Within transition-state theory on rev-vdW-DF2//r2SCAN+rVV10, the reaction Ru(C6H6)(chd) → Ru(chd)* + C6H6* (Ru(C6H6)(chd) = (benzene)(1,3-cyclohexadiene)ruthenium) at a full inhibitor layer of (dimethylamino)trimethylsilane (bound by SiMe3(NMe2) → SiC5H14N* + ½ H2; 1.9 per nm²) on clean Ru(0001) surface (surface cell area 1.57 nm², p = 10 Pa) (remark: not checked against measurements; from a constrained structure, not a true saddle; the inhibitors move aside, over an unknown barrier; the top may be a constrained point on the way into the layer; with estimated vibrations) is found to have a lg(k/s⁻¹) for the reaction starting from the adsorbed state, 250 °C of 7.0.

The reaction [C4H9O3P]H* + Ru(EtCp)2 → [C4H9O3P]Ru(EtCp)* + EtCpH (Ru(EtCp)2 = bis(ethylcyclopentadienyl)ruthenium) at a full inhibitor layer of butylphosphonic acid (bound by BuPO3H2 + OH* → PC4H10O3* + H2O; 1.4 per nm²) on amorphous WO3 with 4.1 OH/nm² (model of the native oxide on W) (surface cell area 1.46 nm², p = 10 Pa) was studied in transition-state theory on optB88-vdW//r2SCAN+rVV10 (remark: not checked against measurements; its electronic state is in doubt; may be too low, as electrons probably enter the slab's coarsely sampled conduction band; one patch of a glass that a learned potential made; with estimated vibrations), where its lg(k/s⁻¹) for the reaction starting from the adsorbed state, 250 °C equals -9.5.

Within transition-state theory on HSE06-D3(BJ)//r2SCAN+rVV10, the reaction [C2H3O2]* + HfCpCl3 → Cl* + [C2H3O2]Hf(C5H5)Cl2 (HfCpCl3 = trichloro(cyclopentadienyl)hafnium) at a full inhibitor layer of acetic acid (bound by AcOH + OH* → C2H3O2* + H2O; 3.4 per nm²), less one molecule per cell, on amorphous SiO2 film surface with an areal OH density of 4.1/nm² (surface cell area 1.45 nm², p = 10 Pa) (remark: not checked against measurements; an unconfirmed saddle; one patch of a glass that a learned potential made; the slab has a lower form; with estimated vibrations) is found to have a lg(k/s⁻¹) for the reaction starting from the adsorbed state, 250 °C of 1.6.

Within transition-state theory on HSE06-D3(BJ)//r2SCAN+rVV10, the reaction Mo(CO)6 → MoC6O6* (in which its C bonds to the surface's O) on hydroxylated monoclinic ZrO2(-111) with 4.5 bridging OH nm⁻² (surface cell area 1.33 nm², p = 10 Pa) (remark: r2SCAN+rVV10 missed its lab check on sticking probabilities; with estimated vibrations) is found to have a lg(k/s⁻¹) for the reaction starting from the adsorbed state, 250 °C of 4.6.